Simulation summary

When In substituting for Cd (next to 6 Se) in Cd4Se3S (Pm-3m) (25% In) is calculated with r²SCAN, the density of states within about 0.4 eV of the Fermi level is 0.132 states/eV per atom. We ran rev-vdW-DF2 on Mo3TaS8 (P-6m2) and found that its density of states within about 0.4 eV of the Fermi level is 0.187 states/eV per atom. We ran PBE on GaAlMn6C2 (Fm-3m) (remark: doubtful: the k-mesh, or the interpolation on it, may be too coarse) and found that its density of states within about 0.4 eV of the Fermi level is 0.849 states/eV per atom and its spin polarisation near the Fermi level is -30.42 %. When NiCoMnHf (F-43m) is calculated with PW91, the density of states within about 0.4 eV of the Fermi level is 0.852 states/eV per atom, the spin polarisation near the Fermi level is -16.04 % and the largest spin moment on one atom is 3.199 μB. We ran PBE on NbTaC (P3m1) and found that its density of states within about 0.4 eV of the Fermi level is 0.379 states/eV per atom. When the neutral point defect v(B) (site 2 of 2) in AlTaB4 (Pmmm) (24-atom host supercell) is calculated with revTPSS, the density of states within about 0.4 eV of the Fermi level is 0.179 states/eV per atom. We ran PBE+D3(BJ) on PtMoW2Te8 (Pm) and found that its density of states within about 0.4 eV of the Fermi level is 0.487 states/eV per atom. When Re substituting for W in ZrWS3Se (P3m1) (1 in 4) is calculated with rev-vdW-DF2 (remark: doubtful: the average over energy may be far from the value at the Fermi level itself, and can even change the other way), the density of states within about 0.4 eV of the Fermi level is 0.301 states/eV per atom. We ran r²SCAN on the point defect Al(Si) (next to 1 Co, 6 Ni and 6 Si) in Ni3CoSi4 (R3) (doped with 6.25% aluminum) (remark: doubtful: the average over energy may be far from the value at the Fermi level itself, and can even change the other way) and found that its density of states within about 0.4 eV of the Fermi level is 0.277 states/eV per atom. When the point defect C(N) (site 4 of 4) in MoTaN2 (P3m1) (doped with 25% carbon) is calculated with r²SCAN (remark: doubtful: the average over energy may be far from the value at the Fermi level itself, and can even change the other way), the density of states within about 0.4 eV of the Fermi level is 0.362 states/eV per atom. We ran r²SCAN+SOC on WTiO5 (Pmn21) and found that its density of states within about 0.4 eV of the Fermi level is 0.001 states/eV per atom. When the point defect Bi(Ge) in ordered PdSi0.5Ge0.5 (Pmc21) (doped with 12.5% bismuth) is calculated with r²SCAN+rVV10, the density of states within about 0.4 eV of the Fermi level is 0.286 states/eV per atom. When the point defect In(Si) in Ru2LuSi2 (I4/mmm) (1 out of 10) is calculated with r²SCAN+rVV10, the density of states within about 0.4 eV of the Fermi level is 0.449 states/eV per atom. We ran PBE on MoB2 (molybdenum diboride) (P63/mmc) and found that its density of states within about 0.4 eV of the Fermi level is 0.298 states/eV per atom. We ran PBEsol on In2AgIrBa (I4mm) and found that its density of states within about 0.4 eV of the Fermi level is 0.606 states/eV per atom. We ran PBE+D3(BJ) on V substituting for Pt in PtSSe (P-3m1) (1 in 8) and found that its density of states within about 0.4 eV of the Fermi level is 0.266 states/eV per atom, its spin polarisation near the Fermi level is 32.65 %, its net spin moment of the cell is 1.537 μB and its largest spin moment on one atom is 1.528 μB.